Compound, Space group, Method, Result
strontium cobalt gallium nitride Sr2CoGaN, "P4/mmm, #123", r²SCAN, absorptive part of the interband relative permittivity at 3 eV 7.0; absorptive part of the interband relative permittivity at 5 eV 3.9
Mo-Rh-Ir compound Mo2Rh5Ir, "Amm2, #38", r²SCAN, absorptive part of the interband relative permittivity at 3 eV 37; absorptive part of the interband relative permittivity at 5 eV 8.8
Mg-Ti-Ta compound MgTi2Ta, "P4/mmm, #123", r²SCAN, absorptive part of the interband relative permittivity at 3 eV 13; absorptive part of the interband relative permittivity at 5 eV 7.8
Mg-Ni-Pt compound Mg4NiPt2, "R-3m, #166", r²SCAN, absorptive part of the interband relative permittivity at 3 eV 8.5; absorptive part of the interband relative permittivity at 5 eV 3.9
Rh-Zn-Sn compound Rh2ZnSn, "Fm-3m, #225", r²SCAN, absorptive part of the interband relative permittivity at 0.5 eV 12; absorptive part of the interband relative permittivity at 0.75 eV 21; absorptive part of the interband relative permittivity at 1 eV 19; absorptive part of the interband relative permittivity at 1.25 eV 17; absorptive part of the interband relative permittivity at 1.5 eV 16; absorptive part of the interband relative permittivity at 2 eV 16
scandium tantalum boride ScTaB3, "Cmcm, #63", r²SCAN, absorptive part of the interband relative permittivity at 0.5 eV 31; absorptive part of the interband relative permittivity at 0.75 eV 22; absorptive part of the interband relative permittivity at 1 eV 15; absorptive part of the interband relative permittivity at 1.25 eV 12; absorptive part of the interband relative permittivity at 1.5 eV 12; absorptive part of the interband relative permittivity at 2 eV 15
Y-Cu-Ag compound Y6Cu5Ag, "Cmmm, #65", r²SCAN, absorptive part of the interband relative permittivity at 3 eV 6.2; absorptive part of the interband relative permittivity at 5 eV 8.0
calcium gold antimonide CaAuSb, "P6_3/mmc, #194", r²SCAN, absorptive part of the interband relative permittivity at 0.5 eV 12; absorptive part of the interband relative permittivity at 0.75 eV 10; absorptive part of the interband relative permittivity at 1 eV 7.5; absorptive part of the interband relative permittivity at 1.25 eV 6.3; absorptive part of the interband relative permittivity at 1.5 eV 6.8; absorptive part of the interband relative permittivity at 2 eV 23